According to r2SCAN meta-GGA, Ni8As2P [Immm] has a resistivity times mean free path along worst axis of 22.9 ×10⁻¹⁶ Ω m².
At the r2SCAN meta-GGA level, Sr<sub>2</sub>NiZn<sub>2</sub> [C2/m] shows a plasma frequency of 3.19 eV, a rms Fermi velocity of 3.81 ×10⁵ m/s, a resistivity times mean free path of 20.3 ×10⁻¹⁶ Ω m², a lowest plasma frequency of 2.62 eV, a highest plasma frequency of 3.62 eV and a resistivity times mean free path along best axis of 16.1 ×10⁻¹⁶ Ω m².
According to r2SCAN meta-GGA, Y<sub>6</sub>BiP<sub>3</sub>Se<sub>2</sub> [C2/m] has a unscreened plasma energy of free electrons of 3.76 eV, a least unscreened plasma energy over polarisations of 3.28 eV, a lowest plasmon of 16.24 eV, a sunlight absorbed by an opaque piece of 64 %, a daylight through a 10 nm film of 55 % and a width of hyperbolic range of 0.07 eV.
According to r2SCAN meta-GGA, LiCa<sub>2</sub>CoN<sub>2</sub> [P4<sub>2</sub>/mnm] has an energy of formation of -0.8 eV per atom.
At the r2SCAN+rVV10 shifted to the HSE06 gap level, BaSrMgSbAs [Cmc2<sub>1</sub>] shows a refractive index at long wavelengths of 2.95, an electronic permittivity of 8.69, a refractive index at 589 nm of 3.60, a birefringence at long wavelengths of 0.047, a birefringence at 589 nm of 0.460 and an onset of direct absorption at 1 per μm of 1.39 eV.
At the r2SCAN shifted to the HSE06 gap level, LiBaCuF6 [P312] shows an onset of direct absorption at 1 per μm of 4.21 eV, a calculated onset above band gap of 0.06 eV, an onset of direct absorption at 10 per μm of 4.75 eV, a direct absorption at 589 nm of 0.00 per μm and an efficiency of an ideal solar cell 0.5 μm thick by direct absorption of 0.0 %.
According to r2SCAN meta-GGA, Zr3Fe8In [R3m] (remark: metallic, and in good metals electrons carry most of the heat) has a bulk over shear modulus of 1.73, a longitudinal sound speed of 5.47 km/s, a transverse sound speed of 3.13 km/s, a mean sound speed of 3.47 km/s, a Debye temperature of 421 K and a minimum lattice thermal conductivity of 1.1 W/(m K).
At the r2SCAN+U shifted to the HSE06 gap level, Fr<sub>2</sub>TiF<sub>5</sub> [Pmmm] shows an onset of direct absorption at 1 per μm of 5.15 eV, a calculated onset above band gap of 2.00 eV, an onset of direct absorption at 10 per μm of 7.78 eV, a direct absorption at 589 nm of 0.00 per μm and an efficiency of an ideal solar cell 0.5 μm thick by direct absorption of 0.0 %.